DFT results

At the transition-state theory on r2SCAN+rVV10 level, the reaction [C2H5O]* + Mo(CO)6 → [C2H5O]Mo(CO)5* + CO at a full inhibitor layer of ethanol (bound by EtOH → C2H5O* + ½ H2; 5.9 per nm²), less one molecule per cell, on bare Mo(110) (1.54 nm² cell, gas at 10 Pa) (remark: not checked against measurements; a structure isn't fully relaxed; an upper limit; from a constrained structure, not a true saddle; other bonds change too; the final products' energy is unknown; the reference layer relaxed to a lower form; the true top may be higher; with estimated vibrations) shows a log10 of net reaction events per site per second at 150 °C, disregarding competing reactions of -39.0, a log10 of net reaction events per site per second at 250 °C, disregarding competing reactions of -29.1 and a log10 of net reaction events per site per second at 350 °C, disregarding competing reactions of -22.3.